tetragonal Al2AsBi [I-42d, tetragonal]; TASK; computed minimum vertical band gap: 1.879 eV
tetragonal KNbO3 (potassium niobate) [P4mm, tetragonal], -2% uniaxial strain parallel to [001]; HSE06; computed minimum vertical band gap: 3.849 eV
rhombohedral CaPdBi2O6 [R3, rhombohedral], at the lattice parameters of SrPdBi2O6; r2SCAN; computed minimum vertical band gap: 1.494 eV
wurtzite H4NF, under 12 GPa; PBEsol; computed minimum vertical band gap: 6.410 eV
SrBi2ZrO6 [R3]; PBEsol; computed minimum vertical band gap: 3.142 eV
monoclinic Cs2SrPb2Se4 [C2/m, monoclinic], -1% equibiaxial strain in (001); PBEsol; computed minimum vertical band gap: 1.092 eV
orthorhombic Al5P3As2 [Imm2, orthorhombic], under 1 GPa; GW (G0W0@r2SCAN); computed minimum vertical band gap: 2.132 eV
orthorhombic Sb2Se5 (antimony pentaselenide) [Fdd2, orthorhombic]; BLYP (remark: doubtful: it relaxed to a cell whose proportions differ from the given one's by over 8%); computed minimum vertical band gap: 1.443 eV
rhombohedral Y2CBr2 [R-3m, rhombohedral]; MS2; computed minimum vertical band gap: 1.102 eV
orthorhombic ZnGeO3 (zinc metagermanate) [Amm2, orthorhombic], +3% uniaxial strain parallel to [010]; HSEsol; computed minimum vertical band gap: 3.187 eV
monoclinic Cs2K2Cd4AsP3 [Cm, monoclinic], under 0.5 GPa; CAM-B3LYP; computed minimum vertical band gap: 3.145 eV
monoclinic Sr2PtTeO6 [C2/m, monoclinic]; LDA; computed minimum vertical band gap: 1.552 eV